DFT results

Formula & Symmetry & Theory & Formation energy [eV/atom] \\
\hline
AgInPCl & P3m1, no. 156 & PET-OMAD-S+D3(BJ) (machine-learned potential) & -0.26 \\
GeSiN$_2$O & Cc, no. 9 & PBE & -1.09 \\
Cu$_4$MnFe$_3$O$_8$ & R$\bar{3}$m, no. 166 & PBE+U & -1.37 \\
Ga$_3$InN$_4$ & P3m1, no. 156 & r2SCAN+SOC & -0.45 \\